Compound; Symmetry; System; Method; Surface energy [J/m²]
BeZnSi2As4(101) slab; I-4; -; r2SCAN+rVV10; 1.13
Bi3InTa4O16(001) slab; P1; -; r2SCAN meta-GGA; 0.71
V5Si4(100) slab; P41212; -; r2SCAN meta-GGA; 2.11
BaNi2Al5; Immm; (010) surface, no spin; r2SCAN meta-GGA; 1.29
antiperovskite La3AlN(110) slab; -; -; r2SCAN+rVV10; 1.14
α-silver antimony disulfide(102) slab; C2/c; -; r2SCAN+rVV10; 0.43
Ag2Al2TeS3(101) slab; C2; -; r2SCAN meta-GGA; 0.49
Na3BiO4(011) slab; P2/c; -; r2SCAN meta-GGA; 0.69
CaPbAl4O8(310) slab; Imm2; -; r2SCAN meta-GGA; 1.63
stannite CZGeS(001) slab; -; -; r2SCAN+rVV10; 0.65
BaSr2PbF8(112) slab; I4/mmm; -; r2SCAN meta-GGA; 0.36
Na6LiBa2(10-1) slab; C2/m; -; r2SCAN+rVV10; 0.34
La4Ir6O19(301) slab; I23; -; r2SCAN meta-GGA; 1.44
Li2HgHfF8; I-4; (100) surface; r2SCAN meta-GGA; 0.47
Ta3W2Os(021) slab; Cmmm; -; r2SCAN meta-GGA; 3.53
Ca7AlRu16O48; Cm; (001) surface; r2SCAN meta-GGA; 0.84